{"formula": "Ru4IrNiAl6", "sg": "P4mm", "case": "neutral Ru-site vacancy (site 3 of 4), 48-atom cell, from the pure elements", "xc": "r2SCAN meta-GGA", "remark": "doubtful", "formation energy [eV]": 1.6}
{"formula": "TiRu4Al3", "sg": "I4/mmm", "case": "neutral Ti-site vacancy, 32-atom cell, from the pure elements", "xc": "PET-MAD-S 1.6 (machine-learned potential)", "formation energy [eV]": 5.2}
{"formula": "ScFe5Ga7", "sg": "Imm2", "case": "neutral H interstitial, 26-atom cell, from the pure elements", "xc": "MACE-MPA-0 (machine-learned potential)", "formation energy [eV]": 0.1}
{"formula": "alpha-MoB2", "case": "neutral C interstitial, 24-atom cell, Mo-rich", "xc": "r2SCAN meta-GGA", "formation energy [eV]": 4.6}
{"formula": "Sc3Ni7B2", "sg": "C2/m", "case": "neutral Sc-site vacancy (16-fold site), 36-atom cell, from the pure elements", "xc": "DFT (PBEsol)", "formation energy [eV]": 2.1}
{"formula": "Cs2IrClBr5", "sg": "I4mm", "case": "neutral Cl on the Br site (site 2 of 2), 36-atom cell, from the pure elements", "xc": "HSE06 hybrid DFT", "remark": "doubtful: it includes the strain energy of another functional's geometry", "formation energy [eV]": -0.3}
{"formula": "TiMo3Se2Te6", "sg": "P3m1", "case": "neutral Se-site vacancy (next to 3 Ti), 36-atom cell, from the pure elements", "xc": "r²SCAN+rVV10", "remark": "doubtful: a reported test of magnetic order or of stability may not show what is said of it", "formation energy [eV]": 1.3}
{"formula": "NaTl2MnCl6", "sg": "I4/m", "case": "neutral Cl vacancy (next to 1 Mn), 30-atom cell, from the pure elements", "xc": "DFT (PBEsol)", "formation energy [eV]": 1.3}
{"formula": "Sr3NbFe2O9", "sg": "P-3m1", "case": "neutral O interstitial, 45-atom cell, from the pure elements", "xc": "r2SCAN meta-GGA", "formation energy [eV]": 1.5}
{"formula": "IrAsTe", "sg": "P2_1/c", "case": "neutral Ir-site vacancy, 24-atom cell, from the pure elements", "xc": "HSE06 hybrid DFT", "remark": "doubtful: it includes the strain energy of another functional's geometry", "formation energy [eV]": 4.2}
{"formula": "In2GaPAs2", "sg": "P3m1", "case": "neutral Ga-site vacancy (next to 3 As and 1 P), 48-atom cell, from the pure elements", "xc": "DFT (PBEsol)", "remark": "doubtful", "formation energy [eV]": 3.4}
{"formula": "ordered In0.125Al0.875P0.625As0.375", "sg": "Cm", "case": "neutral Al-site vacancy (site 7 of 7), 32-atom cell, from the pure elements", "xc": "HSE06 hybrid DFT", "remark": "doubtful: it includes the strain energy of another functional's geometry", "formation energy [eV]": 4.1}
{"formula": "Cs2AgFeCl6", "sg": "Fm-3m", "case": "neutral Ag interstitial, 40-atom cell, from the pure elements", "xc": "MACE-MPA-0 (machine-learned potential)", "remark": "not the ground state", "formation energy [eV]": 1.0}
{"formula": "InGa5Sb6", "sg": "P3m1", "case": "neutral In-on-Ga antisite (site 1 of 5), 48-atom cell, from the pure elements", "xc": "vdW-DF-cx", "remark": "doubtful: it includes the strain energy of another functional's geometry", "formation energy [eV]": 0.3}
{"formula": "CrIr5", "sg": "Amm2", "case": "neutral Ir-site vacancy (site 2 of 5), 36-atom cell, Cr-rich", "xc": "DFT (PBEsol)", "formation energy [eV]": 1.9}
{"formula": "Zr2WSi2", "sg": "P4/mbm", "case": "neutral W vacancy, 30-atom cell, from the pure elements", "xc": "r²SCAN+SOC", "remark": "doubtful: it includes the strain energy of another functional's geometry", "formation energy [eV]": 2.0}
{"formula": "CoPd9Cu2", "sg": "P4/mmm", "case": "neutral H interstitial, 48-atom cell, from the pure elements", "xc": "r2SCAN meta-GGA", "remark": "not the ground state; doubtful: the cells may be in different spin or electronic states, so their differences needn't come from the stated change", "formation energy [eV]": -0.2}
{"formula": "Co6Hf2ZrSi6", "sg": "C2/m", "case": "neutral Zr-on-Hf antisite, 30-atom cell, from the pure elements", "xc": "AM05", "remark": "doubtful: it includes the strain energy of another functional's geometry", "formation energy [eV]": -0.3}
{"formula": "Sr2In7Ge", "sg": "P-4m2", "case": "neutral In-site vacancy (site 3 of 5), 30-atom cell, from the pure elements", "xc": "PET-MAD-S 1.6 (machine-learned potential)", "formation energy [eV]": 0.1}
{"formula": "Rh4CuZn3", "sg": "I4/mmm", "case": "neutral Rh on the Zn site (site 2 of 2), 32-atom cell, from the pure elements", "xc": "MACE-MPA-0 (machine-learned potential)", "formation energy [eV]": 1.4}
{"formula": "K2TiWN4", "sg": "I-4", "case": "neutral K vacancy (site 1 of 2), 40-atom cell, from the pure elements", "xc": "PET-OMat-S (machine-learned potential)", "formation energy [eV]": 1.9}
{"formula": "Zr3IrRh2Zn3", "sg": "P31m", "case": "neutral Rh-site vacancy, 27-atom cell, from the pure elements", "xc": "DFT (PBEsol)", "formation energy [eV]": 2.6}
{"formula": "AgHS", "sg": "C2/m", "case": "neutral H-site vacancy, 24-atom cell, from the pure elements", "xc": "DFT-LDA", "remark": "doubtful: it includes the strain energy of another functional's geometry", "formation energy [eV]": 1.1}
{"formula": "Sc4CoZnGa2", "sg": "R-3m", "case": "neutral Zn-on-Co antisite, 32-atom cell, from the pure elements", "xc": "HSE06 hybrid DFT", "remark": "doubtful: it includes the strain energy of another functional's geometry", "formation energy [eV]": 0.5}
{"formula": "CoNi3Cu4", "sg": "Cmm2", "case": "neutral Cu-site vacancy (site 3 of 3), 32-atom cell, from the pure elements", "xc": "DFT (PBEsol)", "formation energy [eV]": 1.6}
{"formula": "ordered IrPt3Ge0.5Si3.5", "sg": "Pm", "case": "neutral Pt-site vacancy (site 3 of 6), 32-atom cell, from the pure elements", "xc": "DFT-LDA", "remark": "doubtful: it includes the strain energy of another functional's geometry", "formation energy [eV]": 1.9}
{"formula": "YAg9Bi2", "sg": "C2/m", "case": "neutral Y on the Ag site (site 1 of 3), 36-atom cell, from the pure elements", "xc": "r2SCAN meta-GGA", "formation energy [eV]": -1.0}
{"formula": "Y2Sc3GaN6", "sg": "C2/m", "case": "neutral Sc vacancy (site 1 of 2), 36-atom cell, from the pure elements", "xc": "DFT-LDA", "remark": "doubtful: it includes the strain energy of another functional's geometry", "formation energy [eV]": 8.3}
{"formula": "Hf5Zr3C8", "sg": "P3m1", "case": "neutral C vacancy (site 8 of 8), 48-atom cell, from the pure elements", "xc": "MACE-MPA-0 (machine-learned potential)", "formation energy [eV]": 0.4}
{"formula": "Y2CS", "sg": "R-3m", "case": "neutral S interstitial, 28-atom cell, from the pure elements", "xc": "r²SCAN+D3(BJ)-ATM+SOC", "formation energy [eV]": 1.2}
{"formula": "Mg3HfZr12", "sg": "P4/mmm", "case": "neutral Zr vacancy (site 4 of 5), 32-atom cell, from the pure elements", "xc": "r2SCAN meta-GGA", "formation energy [eV]": 2.5}
{"formula": "Zr6FeZn", "sg": "C2/m", "case": "neutral Zr-site vacancy (12-fold site), 32-atom cell, from the pure elements", "xc": "MACE-MPA-0 (machine-learned potential)", "formation energy [eV]": 2.4}